Computed values

[DFT-r2SCAN] Al2NiTa3N (space group Fd-3m): principal EFG component Vzz at the Ta site = -12.3 ×10²¹ V/m², ηQ(Ta) = 0.43, magnitude of the Ta quadrupole coupling constant = 944 MHz, frequency of the uppermost Ta NQR line = 198 MHz, principal EFG component Vzz at the Ni site = 1.18 ×10²¹ V/m², ηQ(Ni) = 0.00
[DFT-r2SCAN] NaPuSeS (space group R3m): principal EFG component Vzz at the S site = 0.46 ×10²¹ V/m², ηQ(S) = 0.70, magnitude of the S quadrupole coupling constant = 0.764 MHz, frequency of the uppermost S NQR line = 0.412 MHz
[r2SCAN+rVV10] In4AuBiSe8 (space group R3m): principal EFG component Vzz at the Bi site = -6.68 ×10²¹ V/m², ηQ(Bi) = 0.00, magnitude of the Bi quadrupole coupling constant = 68.2 MHz, frequency of the uppermost Bi NQR line = 11.4 MHz
[DFT-r2SCAN] AlPt4Sc2Si3 (space group P-4m2): principal EFG component Vzz at the Sc site = 2.66 ×10²¹ V/m², ηQ(Sc) = 0.35, magnitude of the Sc quadrupole coupling constant = 14.1 MHz, frequency of the uppermost Sc NQR line = 2.99 MHz, principal EFG component Vzz at the Al site = -1.11 ×10²¹ V/m², ηQ(Al) = 0.00
[DFT-r2SCAN] GaMoTi2 (space group P4/mmm): principal EFG component Vzz at the Ti site = 0.01 ×10²¹ V/m², principal EFG component Vzz at the Mo site = 7.98 ×10²¹ V/m², ηQ(Mo) = 0.00, magnitude of the Mo quadrupole coupling constant = 4.25 MHz, frequency of the uppermost Mo NQR line = 1.27 MHz, principal EFG component Vzz at the Ga site = -5.11 ×10²¹ V/m²
[DFT-r2SCAN] BaIrSnGe2 (space group I4mm): principal EFG component Vzz at the Ge site = 16.2 ×10²¹ V/m², ηQ(Ge) = 0.14, magnitude of the Ge quadrupole coupling constant = 76.9 MHz, frequency of the uppermost Ge NQR line = 12.8 MHz
[DFT-r2SCAN] Y2AsP (space group R-3m): principal EFG component Vzz at the Y site = 0.01 ×10²¹ V/m², principal EFG component Vzz at the As site = 0.37 ×10²¹ V/m², ηQ(As) = 0.00, magnitude of the As quadrupole coupling constant = 2.75 MHz, frequency of the uppermost As NQR line = 1.38 MHz, principal EFG component Vzz at the P site = -0.19 ×10²¹ V/m²
[DFT-r2SCAN] VCu3O6 (space group Cmc21): principal EFG component Vzz at the V site = -0.78 ×10²¹ V/m², ηQ(V) = 0.45, magnitude of the V quadrupole coupling constant = 0.980 MHz, frequency of the uppermost V NQR line = 0.205 MHz
[DFT-r2SCAN] Pd2YCaP2 (space group P-3m1): principal EFG component Vzz at the P site = -3.28 ×10²¹ V/m², ηQ(P) = 0.00
[DFT-r2SCAN] Ga4BaSb2O12 (space group I4/m): principal EFG component Vzz at the Ba site = 13.7 ×10²¹ V/m², ηQ(Ba) = 0.00, magnitude of the Ba quadrupole coupling constant = 78.1 MHz, frequency of the uppermost Ba NQR line = 39.0 MHz, principal EFG component Vzz at the Ga site = 2.51 ×10²¹ V/m², ηQ(Ga) = 0.34
[r2SCAN+rVV10] CdCa2SbP (space group Cmc21): principal EFG component Vzz at the P site = 4.72 ×10²¹ V/m², ηQ(P) = 0.21
[DFT-r2SCAN] GaPt2Ca2 (space group Immm): principal EFG component Vzz at the Ca site = -2.61 ×10²¹ V/m², ηQ(Ca) = 0.54, magnitude of the Ca quadrupole coupling constant = 2.58 MHz, frequency of the uppermost Ca NQR line = 0.535 MHz, principal EFG component Vzz at the Ga site = 11.5 ×10²¹ V/m², ηQ(Ga) = 0.40
[r2SCAN+U+rVV10] MnCdTlBr5 (space group C2/c): principal EFG component Vzz at the Tl site = 11.8 ×10²¹ V/m², ηQ(Tl) = 0.23, principal EFG component Vzz at the Cd site = -7.41 ×10²¹ V/m², ηQ(Cd) = 0.34, principal EFG component Vzz at the Mn site = -1.65 ×10²¹ V/m², ηQ(Mn) = 0.69
[DFT-r2SCAN] KCs2AsO4 (space group P21/m): principal EFG component Vzz at the K site = -1.88 ×10²¹ V/m², ηQ(K) = 0.59, magnitude of the K quadrupole coupling constant = 2.74 MHz, frequency of the uppermost K NQR line = 1.44 MHz, principal EFG component Vzz at the As site = -1.76 ×10²¹ V/m², ηQ(As) = 0.38
[DFT-r2SCAN] PtCo6Y12 (space group Im-3): principal EFG component Vzz at the Y site = -4.29 ×10²¹ V/m², ηQ(Y) = 0.67, principal EFG component Vzz at the Co site = 5.08 ×10²¹ V/m², ηQ(Co) = 0.68, magnitude of the Co quadrupole coupling constant = 51.6 MHz, frequency of the uppermost Co NQR line = 10.5 MHz
[r2SCAN+rVV10] C15H15N3OS (space group P-1): principal EFG component Vzz at the O site = 13.8 ×10²¹ V/m², ηQ(O) = 0.58, magnitude of the O quadrupole coupling constant = 8.54 MHz, frequency of the uppermost O NQR line = 2.42 MHz, principal EFG component Vzz at the S site = 21.5 ×10²¹ V/m², ηQ(S) = 0.65